Computed values

formula, system, theory, remark, E_vac − E_CBM [eV]
P2WO8, "N substituting for P in a sheet, 1 in 6", GGA-PBEsol, doubtful: the cell isn't fully relaxed, 7.94